Computed values

Calculations on the (11-21) face of Fe2P-type Pt<sub>2</sub>Ge with PET-MAD yield an adsorption energy of intact H<sub>2</sub>O from a machine-learned potential, with geometries optimized by the same potential of -0.18 eV.